Calculated properties

Calculations on KMnPO4 (P-1) with r2SCAN+U yield an electrons per atom (filled shells, O 2p) of 5.1 and a band centre from the valence band top (filled shells, O 2p) of -3.60 eV.
With r2SCAN, we obtain for Sr$_{2}$Au$_{6}$Ga$_{3}$ (R$\bar{3}$c) an electrons per atom (filled shells, Au 5d) of 9.7, a band centre from the Fermi level (filled shells, Au 5d) of -4.86 eV, an electrons per atom (filled shells, Ga 4s) of 1.3, a band centre from the Fermi level (filled shells, Ga 4s) of -6.95 eV, an electrons per atom (filled shells, Ga 4p) of 2.6 and a band centre from the Fermi level (filled shells, Ga 4p) of -3.67 eV.
With r2SCAN, we obtain for BaAg2GaAl (Imm2) an electrons per atom (filled shells, Ga 4p) of 2.7, a band centre from the Fermi level (filled shells, Ga 4p) of -2.28 eV, an electrons per atom (filled shells, Al 3p) of 2.5 and a band centre from the Fermi level (filled shells, Al 3p) of -2.44 eV.
Calculations on TlSrCl$_{3}$ (Cmcm) with r2SCAN+rVV10 yield an electrons per atom (filled shells, Tl 6s) of 2.0, a band centre from the valence band top (filled shells, Tl 6s) of -2.76 eV, an electrons per atom (filled shells, Tl 6p) of 0.8, an electrons per atom (filled shells, Cl 3p) of 5.7 and a band centre from the valence band top (filled shells, Cl 3p) of -1.54 eV.
Calculations on Y$_{2}$FeIn$_{3}$ (P6$_{3}$/mmc) with r2SCAN yield an electrons per atom (filled shells, In 5p) of 2.4 and a band centre from the Fermi level (filled shells, In 5p) of -2.91 eV.
With r2SCAN, we obtain for Ca$_{2}$Cu$_{4}$ZnGa$_{3}$ (P$\bar{4}$m2) an electrons per atom (filled shells, Ga 4p) of 3.0 and a band centre from the Fermi level (filled shells, Ga 4p) of -2.51 eV.
With r2SCAN, we obtain for Rh5SnP (P4/mmm) an electrons per atom (filled shells, P 3p) of 3.4 and a band centre from the Fermi level (filled shells, P 3p) of -5.48 eV.
Calculations on CaCu$_{4}$Ga$_{6}$ (P$\bar{6}$m2) with r2SCAN yield an electrons per atom (filled shells, Cu 3d) of 9.7, a band centre from the Fermi level (filled shells, Cu 3d) of -3.82 eV, an electrons per atom (filled shells, Ga 4s) of 1.2, a band centre from the Fermi level (filled shells, Ga 4s) of -6.39 eV, an electrons per atom (filled shells, Ga 4p) of 2.3 and a band centre from the Fermi level (filled shells, Ga 4p) of -3.99 eV.
With r2SCAN+rVV10, we obtain for Cs$_{2}$MnP$_{2}$Se$_{6}$ (P2$_{1}$/c) an electrons per atom (filled shells, Cs 5p) of 6.0, a band centre from the valence band top (filled shells, Cs 5p) of -8.20 eV, an electrons per atom (filled shells, Mn 3d) of 5.3, a band centre from the valence band top (filled shells, Mn 3d) of -2.80 eV, an electrons per atom (filled shells, P 3p) of 3.0 and an electrons per atom (filled shells, Se 4p) of 4.7.
With r2SCAN+rVV10, we obtain for La4GeTeS2 (P2/m) an electrons per atom (filled shells, La 5d) of 2.0, an electrons per atom (filled shells, La 4f) of 0.2, a band centre from the Fermi level (filled shells, La 4f) of -2.15 eV, an electrons per atom (filled shells, Ge 4s) of 1.3, a band centre from the Fermi level (filled shells, Ge 4s) of -7.63 eV and an electrons per atom (filled shells, Ge 4p) of 3.0.
With r2SCAN, we obtain for CsNa$_{2}$Li$_{4}$B$_{7}$O$_{14}$ (P$\bar{1}$) an electrons per atom (filled shells, Cs 5p) of 5.9, a band centre from the valence band top (filled shells, Cs 5p) of -6.70 eV, an electrons per atom (filled shells, B 2p) of 1.1, a band centre from the valence band top (filled shells, B 2p) of -4.81 eV, an electrons per atom (filled shells, O 2p) of 5.0 and a band centre from the valence band top (filled shells, O 2p) of -2.65 eV.
Calculations on Pd$_{2}$ScO$_{4}$ (I4$_{1}$/a) with r2SCAN yield an electrons per atom (filled shells, Pd 4d) of 8.4, a band centre from the Fermi level (filled shells, Pd 4d) of -3.03 eV, an electrons per atom (filled shells, Sc 3d) of 1.1, a band centre from the Fermi level (filled shells, Sc 3d) of -3.53 eV, an electrons per atom (filled shells, O 2p) of 4.9 and a band centre from the Fermi level (filled shells, O 2p) of -3.53 eV.